First-principles data

Compound, Space group, System, Method, Result
inverse trirutile Cr2WO6, P42/mnm, wavelength: 193, HSE06, real part of the complex refractive index at 193 nm from HSE06 bands 2.20; double refraction at 193 nm calculated from HSE06 hybrid-functional bands 0.157
Be2Ge5N8, Pmn21, -, HSE06, calculated smallest direct gap 3.95 eV; bandgap calculated with spin–orbit coupling (SOC) 3.92 eV